Computed values

crystal & symmetry & system & theory & remark & energy of substitution [eV] \\
\hline
Hf₄GaC₃ & P6₃/mmc & Si at the C position (Si_C) (site 2 of 2), 1 of 18 replaced & MACE-MPA-0 (machine-learned potential) & - & 2.90 \\
Sc₃C₂Sb & P6₃/mmc & Hf at the Sc position (Hf_Sc) (3-fold site), 1 of 18 replaced & PET-MAD-S 1.6 (machine-learned potential) & - & -0.90 \\
PuGa₃ & P6₃/mmc & Zn at the Ga position (Zn_Ga), 1 of 18 replaced & PET-OMat-S (machine-learned potential) & not the ground state & 0.40 \\
Y₆ScGaN₈ & R-3m & C at the N position (C_N) (site 2 of 4), 1 of 24 replaced & r2SCAN+rVV10 & - & 4.32 \\
Ag₂VAsO₆ & P-1 & Nb at the vanadium position (Nb_V), 1 of 4 replaced & GGA-PBEsol & - & -0.96 \\
TaVMo₆ & P4/mmm & Nb at the Ta position (Nb_Ta), 1 of 4 replaced & HSE & doubtful: it includes the strain energy of another functional's geometry & 0.13 \\
ScAgP₂O₇ & C2 & As at the P position (As_P), 1 of 6 replaced & AM05 & doubtful: it includes the strain energy of another functional's geometry & 3.96 \\
Li2NbO3 & C2/m & Cd substituting for Li (site 3 of 3), 1 in 12 & PET-OMat-S (machine-learned potential) & - & 3.96 \\
HfZrS₃Te & P-3m1 & Br at the S position (Br_S) (site 3 of 3), 1 of 18 replaced & rVV10 & - & 0.27 \\
beta-gallium selenide & - & Na at the Se position (Na_Se), 1 of 16 replaced & rMS-RPBEl & doubtful: it includes the strain energy of another functional's geometry & 1.90 \\
Au₇Al₃ & P6₃mc & Cd at the Al position (Cd_Al), 1 of 12 replaced & GGA-PBEsol & - & 0.67 \\
V₂MoMn & P4/mmm & Cu at the Mn position (Cu_Mn), 1 of 8 replaced & r²SCAN & - & 0.70 \\
Zr3FeSi3 & C2/m & Co substituting for Fe, 1 in 6 & GGA-PBEsol & - & -0.24 \\
LaZnC & C2/m & Al at the Zn position (Al_Zn), 1 of 8 replaced & optB88-vdW & doubtful: it includes the strain energy of another functional's geometry & -0.17 \\
LiHfPtAl & F-43m & Cd at the Al position (Cd_Al), 1 of 8 replaced & DFT-LDA & doubtful: it includes the strain energy of another functional's geometry & 1.40 \\
L10 NiPt & P4/mmm & Ti at the Pt position (Ti_Pt), 1 of 16 replaced & GGA-PBEsol & - & -2.19 \\